Calculated properties

| crystal | space group | case | method | remark | result |
|---|---|---|---|---|---|
| Ga(C₂H₅)₃ + CH₃CH₂OH → Ga(CH₃CH₂O)(C₂H₅)₂ + C₂H₆ protolysis transition state in the gas phase | - | along the singlet reaction coordinate | ωB97X-D3(BJ) | - | imaginary frequency ν‡ (absolute value) 1383 cm-1; d(Ga–H) of the additional bond between the reactants 1.85 Å; Ga-H Mayer bond order (extra bond between the reactants) 0.12; sum of Hirshfeld charges on the atoms of the first reactant 0.04 e |
| a-InGaZnO (In:Ga:Zn = 2:3:1) | - | O atom (bonded to 2 Ga and 2 Zn at 1.85 to 2.19 Å), defect-free, melt-quenched sample 4 | LAK on r2SCAN geometries | such values missed their lab check; a learned potential made the glass | ¹⁷O C_Q -2.01 MHz |
| single Ta adatom on the bare wurtzite ZnO(101̄0) surface | - | allowing chemical reaction with the surface | HSE06+D3(BJ)//r2SCAN+rVV10 | the same calculation in r2SCAN+rVV10 missed its lab check; may include a change of the surface itself; it reacts with the surface, and a lower structure may well be missing; the program warned about an electronic state | adsorption energy relative to the isolated gas-phase atom (positive = exothermic) 8.16 eV |
| a-InGaZnO (In:Ga:Zn = 5:1:3) | - | Zn atom (bonded to 5 O; 3.35 Å from the defect) at interstitial H (charge -1; as H on metal; nearest metals Zn at 1.7 Å, In at 1.9 Å, Zn at 2.5 Å, Ga at 2.9 Å and In at 3.2 Å) | DFT-r2SCAN | not checked against measurements; a learned potential made the glass; usually not the lowest form at this charge; without the cell's charged background, about 0.2 eV higher per unit of positive charge; with the core hole its sign may differ | initial-state chemical shift of the Zn 1s binding energy from its mean in the defect-free film -0.12 eV; ΔEB(Zn 1s, initial state) with respect to the same site in the defect-free cell -0.08 eV |
| monolayer GaSe-type InS on a polar monolayer of α-In2Se3-type Ga2Se3 | - | 1×1 on 1×1 cells, the polar layer strained to fit, as the polar layer's dipole switches from away from GaSe-type InS to toward it | optB86b-vdW | not checked against measurements; sensitive to the choice of valence shells | energy change per unit area 0.74 meV/Å^2 |
| amorphous Ta2O5 | - | one triplet O2 molecule, at one cell's lowest site, centred 2.5 Å from the nearest atom of the undisturbed glass, closest contact O to O 2.65 Å, at rest | r2SCAN+rVV10 | a learned potential made the glass; the search can miss sites where the gas takes an electron or reacts | overall charge on the molecule by Bader partitioning -0.02 e; fraction of the free-molecule spin retained on the molecule 0.98; molecular bond length 1.223 Å; largest atomic displacement u_max (glass atoms only) 0.22 Å; strain energy of the glass network 0.07 eV |
| ZrO₂(1̄11) (monoclinic, hydroxylated, bridging OH at 4.5 nm⁻²) | - | surface O atom (bonded to H and Zr, and to Si of the adsorbate; 0.9 Å above the adsorbate-free surface's top heavy atom) beside intact adsorbed Si(nPr)Cl3, adsorbate coverage of 0.75 per nm² | r2SCAN+rVV10 | partly dissociated, with a bond stretched by over 18%; at best metastable, as a reacted form is lower; a bond of the surface opens | oxygen–hydrogen bond length 0.96 Å; oxygen–zirconium bond length 2.19 Å; interatomic distance of the O-Si bond (substrate to adsorbate) 1.79 Å |
| GaN (gallium nitride) | - | complex of F substituting for N and F substituting for N (F_{N}–F_{N}), charge +1, spin 1/2, about C1 symmetry, nucleus: Ga with 3 N at 1.93 to 1.96 Å, 3.09 Å from the atom with the most spin | DFT-HSE06 | this charge is never the stable one; the isotropic part lacks core polarization | isotropic hyperfine parameter a(⁶⁹Ga) 535 MHz; Ga-69 dipolar hyperfine constant A_dip (A∥ = A_iso + 2A_dip) 29.1 MHz |
| AlF3 | - | recoiling Al atom, α-AlF3 structure, bonded to 6 F, 176-atom cell at 0 K, kicked about 3° off [0001], 52° from pointing at a bonded neighbour, on a line that passes 1.4 Å from the F atom 1.1 Å ahead | r2SCAN molecular dynamics | not checked against measurements | Ed (any lasting lattice damage) 8.69 eV; threshold displacement energy for Frenkel pair formation (not necessarily involving the struck atom) 8.69 eV |
| Sb interstitial in a-La₂O₃ | - | lowest-energy site per supercell, averaged over supercells | r2SCAN+rVV10 on r2SCAN geometries | not checked against measurements; a learned potential made the glass | (1-/3+) transition level above the valence band 2.23 eV |
| Al₄AsSb₃ | No. 215 | Sn substituting for As (Sn_{As}), ordered alloy | r2SCAN+rVV10 with HSE06 band edges | this method missed its lab check | highest stable charge state 0.00 e; lowest value of q among the stable charge states -1 e |
| V_O with 2 added H near the a-HfO₂/a-SiO₂ interface | - | a-HfO₂ side of interface 1, d = 2.7 Å | DFT-r2SCAN | one site in one model; not checked against measurements | Eb (positive = bound) vs. 2 isolated interstitial H atoms 3.8 Å into a-HfO₂, EF at the CBM of a-HfO₂ 0.27 eV |
| AlN(101̄0) slab with a single H adsorbed on every top-layer N and a single OH on every top-layer Al | - | band of the antisymmetric deformation of CH3 bonded to N (12 modes per cell) at the reacting site after the step O-H* + Hf(NMe2)4 → O-Hf(NMe2)3* + HNMe2, 0.9 nm² surface cell | r2SCAN+rVV10 | noisy force constants; the product may have lower forms | intensity-weighted band centre (harmonic) 1481 cm-1; vibrational wavenumber in the harmonic approximation with hydrogen exchanged for deuterium 1068 cm-1 |
| layered hexagonal (held flat) AlN with B on 4.17% of the cation sites and La on 4.17% of the cation sites | - | stress-free, one quasi-random Al44B2La2N48 cell | DFT-r2SCAN | the same calculation in HSE06 missed its lab check | calculated VBM–CBM gap (counting any defect levels) 3.0 eV |
| OH-terminated α-cristobalite SiO₂(101) with 4.9 OH nm⁻² as single silanols | - | reaction O-GaMe2* + OH → O-GaMe(CH2)* + H2O (hydrogen abstraction by a radical; following O-H* + GaMe3 → O-GaMe2* + CH4; the grafted Ga is bonded to one O and one OH of the surface), cell area 1.63 nm² | r2SCAN+rVV10 | the saddle may be that of another motion | saddle-point distance R(O···H) of the bond formed in the reaction 2.18 Å; saddle-point distance R(C···H) of the bond broken in the reaction 1.10 Å |
| RuAl (ruthenium aluminide) | No. 221 | Rh substituting for Al (Rh_{Al}), element-rich limits at μi = μi(pure element) or where a vacancy formation energy reaches zero, other compounds neglected | optB86b-vdW on r2SCAN geometries | not checked against measurements | solution energy of Rh under Ru-rich conditions, relative to bulk Rh 0.91 eV; solution energy of Rh under Al-rich conditions, relative to bulk Rh 2.17 eV |
| amorphous In-Ga oxide (In:Ga = 1:1) | - | O atom (neighbours Ga at 1.86 Å (which has 4 O), In at 2.09 Å (5 O), In at 2.12 Å (6 O)), defect-free, quenched sample 8 | DFT-r2SCAN | not checked against measurements; a learned potential made the glass | initial-state chemical shift of the O 1s binding energy from its mean in the defect-free film 0.07 eV |
| InAlP2 (P-4m2) with Be on 6.25% of the Al sites (6.8×10²⁰ cm⁻³) | - | ordered alloy, periodic array of neutral dopants, at the undoped r2SCAN lattice, no spin-orbit coupling | TASK on r2SCAN geometries | the same calculation in HSE06 missed its lab check | optical effective mass m*_opt of the dopant-free host with as many holes and a uniform neutralizing background 0.651 m0; unscreened plasma energy of the undoped host at the same hole concentration with a jellium background 1.20 eV |
| the gas-phase abstraction RhH(CO)4 + Cl → Rh(CO)4 + HCl | - | - | CCSD(T)//ωB97X-D3(BJ) | the same calculation in ωB97M-V missed its lab check on transition metals' reaction enthalpies | ΔrH(298 K) -134.9 kJ mol⁻¹ |
| a-GeS₂ | - | one CO molecule, bottleneck geometry for a single cell: centre to nearest atom of the empty glass 2.46 Å, shortest guest–glass separation O···S 3.00 Å | r2SCAN+rVV10 | not checked against measurements; a learned potential made the glass | activation energy for permeation, from the gas phase to the top of the easiest path through the glass 0.36 eV; diffusion energy barrier ΔE_diff (top of the easiest pathway through the glass, with the lowest-energy site as zero) 0.51 eV; zero-point energy (ZPE) correction to the energy barrier for permeation 0.03 eV |
| β-silicon nitride | - | complex of a H interstitial defect and Ge substituting for Si (Hᵢ–Ge_{Si}), net magnetization 0 μB (q = +1), 1 μB (q = 0) | DFT-r2SCAN | it has rearranged away from the named sites; one charge is never the lowest (negative U); such values missed their lab check | E(q = +1, Req of q = 0) − E(q = +1, Req of q = +1) 2.99 eV |
| monoclinic HfO₂(1̄11) fluorinated to 18.3 F atoms/nm² | - | C atom (bonded to 2 H, C and S) of intact adsorbed BuSH, adsorbate coverage of 0.76 per nm² | PBEsol ΔSCF on r2SCAN+rVV10 geometries | not checked against measurements; the surface is metastable, as it has a lower form; a bond of the surface opens | core-level C 1s binding-energy shift (relative to C bonded to 2 H, C and S in gaseous BuSH) -0.10 eV |
| Ni₃Si (trinickel silicide) | No. 221 | bound I–vacancy pair, with the vacancy on the Si site,, I coordination: 12 Ni, incl. E_f(V_Si) vs. elemental Si, I source: I2 gas | r2SCAN+rVV10 on rescaled r2SCAN geometries | not checked against measurements | solution energy E_sol excluding zero-point energy 4.45 eV; energy of dissolution (r2SCAN ZPVE included) 4.47 eV |
| Si(100)-(2×1) with every dimer capped by one NH₂ and one H, the NH₂ groups aligned on one side of the row | - | surface N atom (bonded to 2 H and Si, and to Ta of the adsorbate; donating an H bond to N; 0.1 Å below the adsorbate-free surface's top heavy atom) beside intact adsorbed TaCl5, adsorbate coverage of 0.85 per nm² | r2SCAN+rVV10 | - | shortest N–H bond length 1.02 Å; length of the longest nitrogen–hydrogen bond 1.04 Å; nitrogen–silicon bond length 1.84 Å; interatomic distance of the N-Ta bond (substrate to adsorbate) 2.27 Å; H···A contact length of the donated hydrogen bond (A = N) 2.06 Å |